Calculated properties

O3 on Ge(100)-(2×1) where every dimer carries one SH on one atom and one H on the other, the SH always on the same side of the row, coverage 0.78 per nm², reacted: split into O2 (on Ge) and O (on Ge), 1 O-O bond opened
functional: HSE06-D3//r2SCAN+rVV10
remark: not checked against measurements; other products may be lower
reactive adsorption energy relative to the gas-phase molecule (negative = exothermic): -5.70 eV

MoF6 on a GaN(0001) slab with OH on three out of four top Ga atoms and H2O on the others, coverage 0.95 per nm², reacted: MoOF6 (with O from the surface, on Ga)
functional: ωB97M-V//r2SCAN+rVV10
remark: not checked against measurements; the slab has an unscreened polarization field; the surface is metastable, as it has a lower form; other products may be lower
reactive adsorption energy relative to the gas-phase molecule (negative = exothermic): -2.30 eV

InMe3 adsorbed on AlN(0001), with three F for every four top Al atoms, coverage 1.00 per nm², reacted: split into InC2H6 (on Al and F) and CH3 (on Al), 1 In-C bond opened
functional: HSE06-D3//r2SCAN+rVV10
remark: not checked against measurements; the slab has an unscreened polarization field; other products may be lower
reactive adsorption energy relative to the gas-phase molecule (negative = exothermic): -3.54 eV

trisilylamine adsorbed on fluorinated bixbyite In2O3(111), with 3.4 bridging F per nm², coverage 0.56 per nm², reacted: split into Si3NH8 (on O) and H (on O), 1 Si-H bond opened
functional: rev-vdW-DF2//r2SCAN+rVV10
remark: not checked against measurements; electrons probably enter the slab's conduction band, so it's sensitive to the cell and method; other products may be lower
reactive adsorption energy relative to the gas-phase molecule (negative = exothermic): -2.51 eV

BCl3 adsorbed on α-Al2O3(0001) fluorinated to 5.1 terminal (μ1) F and 5.1 bridging F per nm², coverage 0.73 per nm², reacted: split into BCl2 (on F) and Cl (on Al), 1 B-Cl bond opened
functional: ωB97M-V//r2SCAN+rVV10
remark: not checked against measurements; other products may be lower
reactive adsorption energy relative to the gas-phase molecule (negative = exothermic): -0.99 eV

hexafluorobutadiene adsorbed on Si(100)-(2×1), with one F on each dimer atom, coverage 0.85 per nm², reacted: split into C4F5 (on Si) and F (on Si), 1 C-F bond opened
functional: HSE06-D3//r2SCAN+rVV10
remark: not checked against measurements; other products may be lower
reactive adsorption energy relative to the gas-phase molecule (negative = exothermic): -2.62 eV

SiMe3(NMe2) adsorbed on amorphous Ta2O5 with 4.7 OH per nm², coverage 0.79 per nm², reacted: SiC5H16N (with H from the surface, unbound)
functional: ωB97M-V//r2SCAN+rVV10
remark: not checked against measurements; one small patch, and a learned potential made the glass; the surface is metastable, as it has a lower form; other products may be lower
reactive adsorption energy relative to the gas-phase molecule (negative = exothermic): -1.43 eV

Si2H6 on Si0.5Ge0.5(100) with mixed Si–Ge dimers, OH on the Si end and H on the Ge end, on alternate sides of the row, coverage 0.82 per nm², reacted: split into SiH3 (on Si) and SiOH4 (with OH from the surface, unbound), 1 Si-Si bond opened
functional: r2SCAN+rVV10
remark: not checked against measurements; one random arrangement of the alloy; other products may be lower
reactive adsorption energy relative to the gas-phase molecule (negative = exothermic): -0.84 eV